| Formula | Symmetry | Case | observed | Method | Remark | Electron affinity χ [eV] |
|---|---|---|---|---|---|---|
| PtLi2F6 (100) | P42/mnm | 7.0 Å film | - | mTASK | - | 7.8 |
| GeTe | P3m1 | 2D sheet, 2 layers | GeTe (R3m): electron affinity = 4.2 eV (2e+20 carriers per cm³, from Al-Al2O3-GeTe junction, tunnelling) | HSE06 | doubtful | 4.0 |
| ThBaSb2 (11-20) | R-3m | 4.6 Å film | - | HISS | - | 2.8 |
| anticotunnite Li2O (010) | - | 6.2 Å film | - | PBEsol | - | 1.2 |
| Cd5STe4 | Cm | (010) surface, 9.0 Å film | - | r²SCAN+D4 | - | 3.8 |
| Ag2Se (010) | Pnma | 9.6 Å film | - | PBEsol+D3(BJ) | - | 4.4 |
| Pb3MgS2Se2 (10-10) | R-3m | 3.6 Å film | - | PBEsol | - | 4.3 |
| ZnCdSSe (100) | Pmn21 | 6.1 Å film | - | r2SCAN | - | 3.7 |
| CaSr4O5 (001) | I4/m | 7.6 Å film | - | HSE06 | - | 0.9 |
| Sn4TiSe10 | - | 2D sheet | - | r²SCAN+rVV10 | - | 5.7 |
| CdMgSSe (11-20) | P3m1 | 4.2 Å film | - | HSE06 | - | 3.2 |
| Mg2Cd2ZnS5 | Imm2 | (100) surface, 6.0 Å film | - | PBEsol | - | 3.8 |
| BiCuSeTe | - | 2D sheet | - | HSE06 | - | 4.5 |
| Ga6P2As3Sb (010) | Cm | 17.9 Å film | - | LDA | - | 4.1 |
| Pt2S3Se | P2/m | 2D sheet, 2 layers | - | rMS-RPBEl | - | 4.4 |
| Zn4CdSe2Te3 (010) | Cm | 4.2 Å film | - | optB88-vdW | - | 3.5 |
| TaLi2O3 (010) | C2/m | 13.2 Å film | - | PBEsol | - | 3.1 |
| SiTe2 | - | Sn-on-Si substitution (Sn(Si)) in a sheet, 1 in 8 | - | TPSS | - | 3.9 |
| BiSr4Br5 (100) | C2/m | 9.2 Å film | - | LDA | - | 2.4 |
| NbVO4 (001) | C2/m | 12.5 Å film | - | HSE06 | - | 3.1 |
| Zr2SSe3 | Pmn21 | sheet, 4 layers | - | r²SCAN+D3(BJ) | doubtful | 5.2 |
| Al2Ga3P5 (100) | C2 | 8.6 Å film | - | HSE06 | - | 3.3 |
| Pb3MgS3Se (010) | Cm | 4.1 Å film | - | LDA | - | 3.1 |
| AlCsSe2 (001) | C2/c | 11.1 Å film | - | HSEsol | - | 2.3 |